DFT results

r2SCAN+rVV10 gives AgMn2InSe4 (I-42m) a formation energy of -0.7 eV/atom.

r²SCAN predicts that cubic RuPt₇ (Fm3̄m) has a net magnetic moment of 0.0 μB/atom.

r²SCAN gives tetragonal ScNbZn₆ (P4/mmm) an interband ε2 (3 eV) of 12 and an interband ε2 (5 eV) of 15.

r²SCAN gives monoclinic TlAcO₃ (P2₁/m) a nearest neighbours (Tl–O) of 2.15 Å and a nearest neighbours (Ac–O) of 2.49 Å.

r²SCAN gives U3Si (Pm-3m) (remark: metallic, and in good metals electrons carry most of the heat) a bulk over shear modulus of 1.79, a longitudinal sound speed of 3.90 km/s, a transverse sound speed of 2.21 km/s, a mean sound speed of 2.45 km/s, a Debye temperature of 273 K and a minimum lattice thermal conductivity of 0.65 W/(m K).

HSE gives tetragonal K₂CeCoO₄ (I4̄) a theoretical least direct gap of 2.84 eV.

r2SCAN+rVV10 gives hexagonal Rb₂MnPo₂S₆ (P6₃/mcm) a mean Bader basin volume (Rb) of 28.3 Å³, a mean Bader basin volume (Mn) of 11.9 Å³, a mean Bader basin volume (Po) of 20.8 Å³ and a mean Bader basin volume (S) of 31.3 Å³.

r²SCAN gives tetragonal CoPt₁₂Zn₃ (P4/mmm) an electrons per atom (filled shells, Co 3d) of 7.5, a band centre from the Fermi level (filled shells, Co 3d) of -2.94 eV, an electrons per atom (filled shells, Pt 5d) of 9.0, a band centre from the Fermi level (filled shells, Pt 5d) of -3.43 eV, an electrons per atom (filled shells, Zn 3d) of 10 and a band centre from the Fermi level (filled shells, Zn 3d) of -7.15 eV.

r²SCAN gives CrZn2Ga (P4/mmm) a wavelength (dip in reflectance) of 670 nm and a reflectance (dip in reflectance) of 52 %.

r²SCAN gives tetragonal CrFe₇ (I4/mmm) a resistivity times mean free path along worst axis of 18.1 ×10⁻¹⁶ Ω m² and a spin polarisation of current of 7 %.

r²SCAN gives tetragonal AgPdIrF₆ (P4₂nm) a hole mass (in the ab plane) of 12 m_e and a hole mass (along c) of 6.2 m_e.

r2SCAN+rVV10 gives Sn-119 Mossbauer data on trigonal InSnVCl₆ (P312) an isomer shift against CaSnO3 or SnO2 (Sn) of 4.21 mm/s, a quadrupole splitting (Sn) of -0.30 mm/s, a field gradient Vzz (Sn) of 3.63 ×10²¹ V/m² and a field gradient's asymmetry (Sn) of 0.00.